formula & space group & case & theory & remark & result \\
\hline
PdAs3 & Im-3 & - & PBEsol & - & heat of formation -0.23 eV atom⁻¹ \\
NaHgIn2 & P4/mmm & - & r2SCAN & - & volume 24.4 Å3/atom \\
KNa4Cl5 & C2/m & - & r2SCAN+rVV10 & - & volume 23.3 Å3/atom \\
NiAs-type RhBi & - & - & r2SCAN & - & current spin polarization (I_maj − I_min)/(I_maj + I_min) 0.0 %; minimum plasma energy ħω_p over all directions 5.70 eV; highest Drude plasma frequency along any direction 6.71 eV; resistivity–MFP product 9.4 10⁻¹⁶ Ω m²; minimum ρλ over the transport axes 8.5 10⁻¹⁶ Ω m²; ρ × λ (worst-case axis) 11.7 10⁻¹⁶ Ω m² \\
rhodium sesquisulfide & R-3c & temperature: 300 & r2SCAN & - & lattice thermal conductivity along the most conductive direction at 300 K (BTE, r2SCAN) 27.81 W/mK; lowest directional κ_L at 300 K (r2SCAN, phonon BTE) 24.77 W/mK; ratio of κ_L in the most conductive direction to that in the least conductive at 300 K (Boltzmann transport, r²SCAN) 1.12; isotropic average of the lattice thermal conductivity tensor at 300 K without isotopic disorder (phonon Boltzmann equation, r2SCAN meta-GGA) 25.97 W/mK; mean phonon Γ/ω at 300 K (r2SCAN BTE) 0.4 %; Wigner coherence term as a fraction of the total lattice thermal conductivity at 300 K (r2SCAN, Boltzmann transport) 0.0 % \\
Tl2Zr(PO4)2 & P-3 & - & r2SCAN & - & static k value 14.2 \\
Zr3P & Pnma & - & r2SCAN & - & volume 19.9 Å3/atom \\
PtGa4Ge3Te6 & P-3m1 & - & r2SCAN+rVV10 & - & heat of formation -0.32 eV atom⁻¹ \\
CeMoBO6 & P21/c & - & derived from harmonic phonons (r2SCAN+U, with PBEsol+U's Born charges) & - & volumetric specific heat at 298 K from r2SCAN+U harmonic phonons 2.25 MJ/(m³·K) \\
NaSrAu4 & F-43m & - & PBEsol with the coupling to phonons & - & Sommerfeld coefficient 6.96 mJ/(mol K²) \\
Ba4HgCdAs4 & Cm & - & r2SCAN & - & computed electronic band gap 0.49 eV \\
BaMgH2F2 & Cmc21 & - & r2SCAN+rVV10 & without LO-TO splitting & highest-frequency Γ mode without LO–TO splitting 1289 cm^-1 \\